According to r2SCAN+rVV10, monoclinic Al$_{5}$Ni (space group P2/m) has a DOS within ~0.2 eV of E$_{F}$ of 0.354 states/eV per atom.